compound  space group  system  functional  density of states within about 0.4 eV of the Fermi level [states/eV per atom]
LaGa6Al  P4/mmm  Sn_Ga center (next to 2 Al and 3 Ga), substitution level 1/24  SOGGA  0.356
ordered SrPd2Ge1.5Si0.5  P-4m2  Pt_Pd center (site 3 of 3), substitution level 1/16  r²SCAN  0.477